Simulation summary

We ran DFT (PBEsol) on Hf3V2N5 (R-3m) (+3% biaxial strain in the (0001) plane) and found that its lattice parameter a is 3.192 Å, its c-axis lattice parameter is 35.94 Å, its density ρ is 11.11 g/cm³, its mean distance to the closest neighbouring atom is 2.178 Å, its d_min(N–first shell) is 2.138 Å and its longest N bond length in the first coordination shell is 2.282 Å. We ran DFT (PBEsol) on monoclinic Ta₄AlSiC₂ (Pm) (P = 20 GPa) and found that its lattice parameter a is 4.642 Å, its lattice constant b is 2.991 Å, its c-axis lattice parameter is 7.377 Å, its density ρ is 13.15 g/cm³, its mean distance to the closest neighbouring atom is 2.168 Å and its average distance from the Ta site to the atoms in its nearest-neighbour shell is 2.176 Å.